First-principles data

Rh₅Cr₂, film, in (001) orientation,, film thickness ca. 10 Å, Miller–Bravais indices {11-23} in the hexagonal parent, Ir substitution at the outermost Rh positions
functional: N12
net moment: 0.1 μB/atom

Al₆P₅Sb [#5], neutral P antisite on the Al site (site 2 of 3), 36-atom cell, chemical potentials of the pure elements
functional: SevenNet-0+D3(BJ) (machine-learned potential)
defect formation energy: 1.4 eV

silver metaborate [#122], P substitutional on O, 1 in every 16 substituted
functional: hybrid DFT (HSE06)
calculated widest gap near the Fermi level: 1.230 eV
calculated gap between filled and empty levels: 0.553 eV
net spin moment of the cell: 1 μB
largest spin moment on one atom: 0.176 μB

Cd₃Ag₂Au₄ [#12]
functional: r2SCAN+SOC
remark: doubtful: it includes the strain energy of another functional's geometry
energy of formation: -0.1 eV/atom

magnesium boron nitride [#123], In substitutional on Mg (4-fold site), 1 in every 24 substituted
functional: optB86b-vdW
remark: doubtful: it includes the strain energy of another functional's geometry
substitution energy: 2.6 eV

ZnPt₄Sc₅ [#123], Au substitutional on Pt (next to 5 Pt, 8 Sc and 1 Zn), 1 in every 16 substituted
functional: DFT (r2SCAN)
substitution energy: 1.0 eV

GaIn₆As₂Sb₅ [#160], Al substitutional on In (site 4 of 6), 16.7% Al doping
functional: DFT (r2SCAN)
lattice constant a: 4.470 Å
lattice constant c: 76.71 Å
mean distance from the doped site to its 4 nearest neighbours: 2.700 Å
change in volume per atom: -2.670 %

Mn₄WTi [#216], neutral vacancy on the Ti sublattice, calculated in a cell of 24 atoms
functional: r2SCAN+SOC
density of states within about 0.4 eV of the Fermi level: 1.248 states/eV per atom

Na4UO5 [I4/m], (001) surface, 4.6 Å film
functional: HISS+SOC
ionization energy: 5.6 eV

(100)-oriented NiRb₃O₂ surface [#136], t_film = 12.5 Å
functional: hybrid DFT (HSE06)
remark: doubtful
calculated band gap: 0.6 eV

Au2Al [Pnma], (001) surface, 17.7 Å film
functional: DFT (PBEsol)
surface energy: 1.4 J/m2

InNi₃RuSi₇ [#1], short dopant–dopant distance
functional: optPBE-vdW
remark: doubtful: it includes the strain energy of another functional's geometry
interaction energy of the pair (negative for attraction): -0.302 eV

Ag₃PSe₄ [#31], Ge substitutional on P, 1 in every 4 substituted
functional: DFT (PBEsol)
calculated widest gap near the Fermi level: 0.374 eV
calculated gap between filled and empty levels: 0.000 eV

calcium oxide [#194]
functional: hybrid DFT (HSE06)
calculated widest gap near the Fermi level: 4.570 eV
calculated gap between filled and empty levels: 4.570 eV
expt.: CaO (Fm-3m): band gap = 6.9 eV (direct, from optical data)

NbHf₂TiC₄ [#10], neutral vacancy on the Hf sublattice (site 2 of 2), calculated in a cell of 32 atoms
functional: DFT (r2SCAN)
mean outward shift of the defect site's first shell of neighbours: 0.080 Å
largest shift of a host atom: 0.089 Å

BaPbTi2O6 [Pmm2]
functional: DFT (r2SCAN)
hole mass (harmonic mean over directions): 0.642 m_e

AgZr₄Hf [#123], neutral vacancy on the Zr sublattice (next to 4 Ag and 8 Zr), 24-atom cell, chemical potentials of the pure elements
functional: optB88-vdW
remark: doubtful: it includes the strain energy of another functional's geometry
defect formation energy: 2.0 eV

Al₂CdS₃Se [#1]
functional: DFT (r2SCAN)
calculated widest gap near the Fermi level: 3.062 eV
calculated gap between filled and empty levels: 3.062 eV

Nd2O2S [P-3m1], (10-11) surface, 9.0 Å film
functional: DFT (PBEsol)
ionization energy: 1.7 eV

MnFeSe2F2 [Pm]
functional: rev-vdW-DF2
volume: 17 Å³/atom

Fe₃Mn [#194]
functional: DFT (PBEsol)
remark: doubtful
volume: 10 Å³/atom

(001)-oriented GaIrSc surface [#62], t_film = 11.2 Å
functional: hybrid DFT (HSE06)
remark: doubtful: it includes the strain energy of another functional's geometry
surface energy: 2.0 J/m2

TiNb4Mo5 [P4/mmm], (110) surface, 9.0 Å film
functional: r2SCAN+rVV10+SOC
density of states within about 0.2 eV of the Fermi level: 0.941 states/eV per atom

(001)-oriented NbTl₂CsTe₄ surface [#121], t_film = 13.5 Å
functional: DFT (LDA)
electron affinity: 3.9 eV